1. Si dangling bond (backed by two N and one O) with added F near the interface of Si4O5N2 on Si(001), 4.1 Å into the amorphous Si4O5N2 from interface 1: HSE06 (remark: one site in one model; the site was built around H, so may be tight; a lower structure may be missing; not checked against measurements) passivation reaction energy (negative if exothermic) exchanging atoms with F2 molecules (Fermi level at mid-gap of Si) -4.66 eV, passivation reaction energy (negative if exothermic) from HF, releasing 1/2 H2 (Fermi level at mid-gap of Si) -1.76 eV